Calculated properties

1. a-InGaZnO (In:Ga:Zn = 4:1:1), H atom (of a hydroxyl; nearest O at 0.990 and 1.75 Å; its O has In at 2.11 Å (which has 5 O), In at 2.15 Å (5 O)) at interstitial H (charge +1; as a hydroxyl; nearest metals In at 2.6 Å, In at 2.6 Å, In at 2.7 Å, In at 3.2 Å and In at 3.5 Å): r2SCAN meta-GGA (remark: such values missed their lab check, which had only other elements; a learned potential made the glass; the structure isn't a minimum in HSE06) NQCC C_Q for ²H 0.216 MHz, asymmetry parameter η of the electric field gradient tensor 0.04